{"formula": "Ca2AsI(0001) covered by La2Zr2O7(110)", "xc": "r²SCAN+rVV10", "work of separation [J/m²]": 0.15, "shortest distance across [Å]": 3.34, "interface dipole [eV]": 0.15}
{"formula": "VTc(100) covered by Ta(100)", "xc": "r²SCAN+rVV10", "work of separation [J/m²]": 5.13, "shortest distance across [Å]": 2.42, "contact potential [eV]": -0.13}